Computed values

HSE06 on r2SCAN geometries predicts that a Zn atom (bonded to 3 O; to 4 O without the defect; 1.77 Å from the defect) at an O vacancy (charge 0; the missing O was bonded to 4 Zn; nearest metals Zn at 1.3 Å, Zn at 1.7 Å, Zn at 1.8 Å, Zn at 2.9 Å and Zn at 3.5 Å) in a-Ga-Zn-O (cation ratio Ga:Zn = 1:5) (remark: such values missed their lab check; a learned potential made the glass) has a C_Q(⁶⁷Zn) of -9.9 MHz. LAK on r2SCAN geometries predicts that a Zn atom (bonded to 3 O and 1 H; to 4 O without the defect; 1.71 Å from the defect) at an O vacancy holding one H (charge +1; as H on metal; the missing O was bonded to 4 Zn; nearest metals Zn at 1.9 Å, Zn at 2.0 Å, Zn at 2.1 Å, Zn at 3.1 Å and Zn at 3.1 Å) in a-In-Zn-O (cation ratio In:Zn = 1:5) (remark: such values missed their lab check; a learned potential made the glass; the sign means little, as η is near 1) has a C_Q(⁶⁷Zn) of -12.9 MHz. r2SCAN with semicore states gives a Zn atom (bonded to 4 O at 1.89 to 2.06 Å) in a-Ga-Zn-O (cation ratio Ga:Zn = 1:2) (defect-free, quenched sample 3) (remark: such values missed their lab check; a learned potential made the glass) a C_Q(⁶⁷Zn) of -23.1 MHz. r2SCAN predicts that a Zn atom (bonded to 4 O; 3.76 Å from the defect) at an O vacancy (charge +2; the missing O was bonded to 2 Ga and 1 Zn; nearest metals Ga at 2.7 Å, Ga at 3.2 Å, Ga at 3.3 Å, Zn at 3.4 Å and Ga at 3.5 Å) in a-Ga-Zn-O (cation ratio Ga:Zn = 1:1) (remark: such values missed their lab check; a learned potential made the glass; includes a lasting rearrangement of the glass) has a C_Q(⁶⁷Zn) of 17.2 MHz and an asymmetry ηQ of the quadrupole coupling tensor of 0.40. r2SCAN predicts that a Zn atom (neighbours O at 1.98, 2.02 and 2.03 Å; H at 1.69 Å; nearest metal Zn at 2.86 Å; 1.69 Å from the defect) at an O vacancy holding one H (charge -1; as H on metal; the missing O was bonded to 1 Ga and 3 Zn; nearest metals Zn at 1.5 Å, Ga at 1.7 Å, Zn at 2.0 Å, Zn at 2.3 Å and Ga at 3.5 Å) in amorphous In-Ga-Zn oxide (In:Ga:Zn = 1:3:6) (remark: such values missed their lab check; a learned potential made the glass; metals trap two of the electrons, and in HSE06 such forms are almost never as stable as charge +1) has a C_Q(⁶⁷Zn) of 27.0 MHz and an asymmetry ηQ of the quadrupole coupling tensor of 0.31.